{"formula": "tetragonal IrB", "sg": "P4/nmm, No. 129", "xc": "HSEsol", "mean density of states in a window of roughly ±0.2 eV centred on EF [states/eV per atom]": 0.227, "mean Fermi speed [10⁵ m/s]": 7.032}
{"formula": "MgScAu2Si2", "sg": "P-6m2", "xc": "PBEsol+SOC", "mean density of states in a window of roughly ±0.2 eV centred on EF [states/eV per atom]": 0.322}
{"formula": "tetragonal Ir4PdPt3", "sg": "I4/mmm, No. 139", "xc": "HSEsol", "mean density of states in a window of roughly ±0.2 eV centred on EF [states/eV per atom]": 0.906}
{"formula": "hexagonal W", "sg": "P6/mmm, No. 191", "xc": "r2SCAN+SOC", "mean density of states in a window of roughly ±0.2 eV centred on EF [states/eV per atom]": 1.133}
{"formula": "tetragonal PtAg8", "sg": "I4/mmm, No. 139", "xc": "DFT-PBEsol", "mean density of states in a window of roughly ±0.2 eV centred on EF [states/eV per atom]": 0.259, "Voigt–Reuss–Hill shear modulus [GPa]": 41.48, "Hill-averaged Young's modulus [GPa]": 112.7, "C11 [GPa]": 199.5, "C12 [GPa]": 80.06, "C13 [GPa]": 118.9}
{"formula": "hexagonal Ta4Nb3", "sg": "P6/mmm, No. 191", "case": "-3.6% (0001) biaxial strain", "xc": "DFT-HSE06", "mean density of states in a window of roughly ±0.2 eV centred on EF [states/eV per atom]": 0.646, "energy difference ΔE with respect to the unstrained lattice [meV per atom]": 47.79, "average in-plane normal stress (+ tensile, − compressive) [GPa]": -13.07}
{"formula": "orthorhombic RuFeO3", "sg": "Amm2, No. 38", "xc": "PBEsol+SOC", "remark": "not the ground state", "mean density of states in a window of roughly ±0.2 eV centred on EF [states/eV per atom]": 0.760, "largest on-site spin moment [μ_B]": 3.193, "maximum absolute m_orb over all atomic sites [μ_B]": 0.091}
{"formula": "cubic Ag3AsSe4", "sg": "P-43m, No. 215", "xc": "DFT (LDA)", "mean density of states in a window of roughly ±0.2 eV centred on EF [states/eV per atom]": 0.463}
{"formula": "hexagonal Ni2Co3Pd", "sg": "P-6m2, No. 187", "case": "-0.5% (11-20) biaxial strain", "xc": "HISS", "remark": "doubtful: the run may have ended in a false, metastable or unconverged electronic or spin state", "mean density of states in a window of roughly ±0.2 eV centred on EF [states/eV per atom]": 0.265, "DOS spin polarization near EF [%]": -11.65, "largest on-site spin moment [μ_B]": 2.255, "energy difference ΔE with respect to the unstrained lattice [meV per atom]": -100.1, "average in-plane normal stress (+ tensile, − compressive) [GPa]": 2.282}
{"formula": "Sr2Mg2PdPtSi4", "sg": "C222", "xc": "DFT-r2SCAN", "mean density of states in a window of roughly ±0.2 eV centred on EF [states/eV per atom]": 0.306}
{"formula": "ZrNb4", "sg": "C2/m", "xc": "SG4", "mean density of states in a window of roughly ±0.2 eV centred on EF [states/eV per atom]": 1.590}
{"formula": "tetragonal FeCo2Al4", "sg": "I4/mmm, No. 139", "xc": "DFT-r2SCAN", "remark": "doubtful", "mean density of states in a window of roughly ±0.2 eV centred on EF [states/eV per atom]": 0.222, "DOS spin polarization near EF [%]": -39.67, "Voigt–Reuss–Hill shear modulus [GPa]": 102.5, "Hill-averaged Young's modulus [GPa]": 244.2, "C11 [GPa]": 254.6, "C12 [GPa]": 69.09}
{"formula": "orthorhombic MgScPt", "sg": "Cmcm, No. 63", "case": "-3% (001) biaxial strain", "xc": "DFT-HSE06", "mean density of states in a window of roughly ±0.2 eV centred on EF [states/eV per atom]": 0.480, "energy difference ΔE with respect to the unstrained lattice [meV per atom]": 19.79, "average in-plane normal stress (+ tensile, − compressive) [GPa]": -6.013}
{"formula": "TiIr2Ga", "sg": "P4/mmm", "xc": "DFT-r2SCAN", "mean density of states in a window of roughly ±0.2 eV centred on EF [states/eV per atom]": 0.415, "mean Fermi speed [10⁵ m/s]": 6.163, "free-carrier plasma energy averaged over all directions [eV]": 5.994, "ωp (basal plane) [eV]": 5.544, "unscreened plasma frequency along c [eV]": 6.805, "directionally averaged resistivity–mean free path product [10⁻¹⁶ Ω m²]": 10.80}
{"formula": "orthorhombic CoB", "sg": "Pnma, No. 62", "case": "strained +4.5% in shear between [001] and [010]", "xc": "DFT-PBEsol", "mean density of states in a window of roughly ±0.2 eV centred on EF [states/eV per atom]": 0.208, "energy difference ΔE with respect to the unstrained lattice [meV per atom]": 10.53, "shear stress σs [GPa]": 9.899}
{"formula": "trigonal Ti3C2N", "sg": "P-3m1, No. 164", "case": "lattice parameters set to Zr3C2N values", "xc": "optB86b-vdW", "mean density of states in a window of roughly ±0.2 eV centred on EF [states/eV per atom]": 0.323}
{"formula": "monoclinic Ca2Ga3Si", "sg": "Cm, No. 8", "xc": "DFT-r2SCAN", "mean density of states in a window of roughly ±0.2 eV centred on EF [states/eV per atom]": 0.344, "free-carrier plasma energy averaged over all directions [eV]": 3.735, "directionally averaged resistivity–mean free path product [10⁻¹⁶ Ω m²]": 21.10}
{"formula": "trigonal Nb2TiSiC4", "sg": "P3m1, No. 156", "case": "uniaxial strain ∥ [11-20]: +0.8%", "xc": "r2SCAN+SOC", "mean density of states in a window of roughly ±0.2 eV centred on EF [states/eV per atom]": 0.424, "energy difference ΔE with respect to the unstrained lattice [meV per atom]": 0.499, "uniaxial stress (tension positive) [GPa]": 1.367}
{"formula": "SrAg2Al3", "sg": "P6/mmm", "xc": "DFT-HSE06", "mean density of states in a window of roughly ±0.2 eV centred on EF [states/eV per atom]": 0.254}
{"formula": "TiVW", "sg": "P3m1", "xc": "WC", "mean density of states in a window of roughly ±0.2 eV centred on EF [states/eV per atom]": 1.259, "mean Fermi speed [10⁵ m/s]": 2.773}
{"formula": "tetragonal TaAgPtPd", "sg": "I-4m2, No. 119", "case": "lattice parameters set to TaRhPtPd values", "xc": "DFT-PBEsol", "mean density of states in a window of roughly ±0.2 eV centred on EF [states/eV per atom]": 0.889, "mean Fermi speed [10⁵ m/s]": 2.424, "free-carrier plasma energy averaged over all directions [eV]": 3.874, "ωp (basal plane) [eV]": 4.330, "unscreened plasma frequency along c [eV]": 2.744, "directionally averaged resistivity–mean free path product [10⁻¹⁶ Ω m²]": 11.04}
{"formula": "CdNiOS", "sg": "P4/nmm", "xc": "PBEsol+SOC", "mean density of states in a window of roughly ±0.2 eV centred on EF [states/eV per atom]": 0.506}
{"formula": "tetragonal Ba4MgSn", "sg": "P4/mmm, No. 123", "xc": "SCAN+rVV10", "mean density of states in a window of roughly ±0.2 eV centred on EF [states/eV per atom]": 0.709}
{"formula": "Nb2Co", "sg": "I4/mcm", "xc": "r2SCAN+rVV10", "mean density of states in a window of roughly ±0.2 eV centred on EF [states/eV per atom]": 0.848}